Simulation summary

compound & case & theory & remark & electron affinity [eV] \\
\hline
ZnCaCl$_4$ & 2D sheet, at the lattice parameters of CaCdCl$_4$ & PBE+D3(BJ) & - & 4.12 \\
HfSeTe & 2D sheet, strained +3.6% along both in-plane axes & r²SCAN & - & 4.89 \\
BiOI & 2D sheet, uniaxial strain of +3% parallel to the shortest primitive vector & LAK & - & 4.43 \\
PtO2 & sheet, +1.6% biaxial strain in its plane & HSE06@PBE & - & 4.94 \\
Ga$_2$SeS & 2D sheet & PBE & doubtful & 3.94 \\
WS$_2$ & 2D sheet & WC & - & 3.80 \\
InSbSeTe$_2$ & 2D sheet & PBEsol & doubtful & 4.88 \\
Mo$_2$WS$_4$TeSe & 2D sheet, strained -1.5% along both in-plane axes & PBE & doubtful & 3.39 \\
WMoTe$_4$ & 2D sheet, strained +1.5% along both in-plane axes & LDA & - & 4.04 \\
PtPdSe$_2$S$_2$ & 2D sheet, uniaxial strain of +0.75% parallel to the shortest primitive vector & SCAN & - & 4.10 \\
GeSb$_2$Te$_4$ & 2D sheet & PBE & - & 4.06 \\
Al$_2$SeS & 2D sheet & HSE06 & - & 3.77 \\
As$_2$S$_3$ & 2D sheet, at the lattice parameters of As$_2$Se$_3$ & PBE & - & 4.98 \\
Sb$_2$Te$_3$ & 2D sheet & PW91 & - & 4.26 \\
GaSe & 2D sheet & HSE06@PBE & - & 3.30 \\
AlN & 2D sheet & HSE06@PBE & - & 2.14 \\
MoTe2 & sheet & PBEsol & - & 3.71 \\
SnZrS$_4$ & 2D sheet, at the lattice parameters of ZrSnSe$_4$ & PBE & - & 6.32 \\
ReMo$_2$NbS$_8$ & 2D sheet, strained +3% along both in-plane axes & PBE & - & 4.90 \\
Mo4Se7S & sheet & r²SCAN & doubtful & 4.01 \\
ReNbS2Te2 & sheet, +2.4% biaxial strain in its plane & HSE06 & doubtful & 3.67 \\
GeSnSSe$_3$ & 2D sheet & HSE06 & doubtful & 5.57 \\
SnSSe & 2D sheet & PBE & doubtful & 6.16 \\
Sn$_2$CO$_2$ & 2D sheet & HSE06@PBE & - & 5.82 \\
ZrW$_2$S$_3$Se$_3$ & 2D sheet & HSE03 & doubtful & 5.30 \\
NaSbSeTe & 2D sheet, uniaxial strain of +2.4% parallel to the shortest primitive vector & r²SCAN+D3(BJ) & - & 4.49 \\
HSnPO3 & sheet & LAK & - & 1.78 \\
Sb$_2$S$_3$ & 2D sheet, uniaxial Δa/a$_0$ = +4.8% at fixed transverse dimensions, with a the shortest lattice vector & HSE06@PBE & - & 5.30 \\
ScTeCl & sheet, -1% uniaxial strain along a shortest lattice vector & HSEsol & - & 4.67 \\
MoO$_3$ & 2D sheet, strained -2% along both in-plane axes & LDA & - & 7.19 \\
MoS2 & sheet & AM05 & - & 4.06 \\
SnSiS2Se2 & sheet, on the lattice of SnGeS2Se2 & PBEsol & doubtful & 6.06 \\